1. MgWRh2 (110) in No. 123, film thickness 10.1 Å: r²SCAN+SOC WF 4.45 eV
2. Nb4Mo in I4/m, (110) surface, 10.3 Å film: DFT (PBEsol) WF 3.78 eV
3. CoPt2Ni2Si4, (11-20) film, about 8 Å thick, with Ir for the outermost Co: N12 WF 4.73 eV
4. PdGa3 in Cmcm, (100) surface, 8.5 Å film: MS1 WF 4.04 eV
5. TmS (001) in No. 225, film thickness 5.5 Å: PBEsol+SOC WF 2.39 eV
6. TaSn2 (101) in No. 140, film thickness 4.3 Å: DFT (r2SCAN) (remark: doubtful: the cells may differ in a second way, such as a distortion that only some of them made, so their differences needn't come from the stated change) WF 4.40 eV
7. MnCuGa, (11-20)-oriented film, ≈8 Å thick, Cu → Li substitution at the outermost Cu sites: hybrid DFT (HSE06) (remark: doubtful) WF 3.81 eV
8. NiAu4Zn3 in P4/mmm, (110) surface, 11.1 Å film: SOGGA WF 4.88 eV
9. Ir4Al, (100)-oriented film, approximately 9 Å thick, {310} in cubic notation, with cobalt replacing the outermost iridium: DFT (r2SCAN) WF 4.67 eV
10. TaNb9 in P4/mmm, (101) surface, 9.6 Å film: DFT (PBEsol) WF 3.68 eV
11. Y6ZnSe5 (010) in No. 12, film thickness 12.1 Å: r²SCAN+SOC WF 2.61 eV
12. Ca2Rh6B in Fm-3m, (111) surface, 4.7 Å film: DFT (r2SCAN) WF 3.69 eV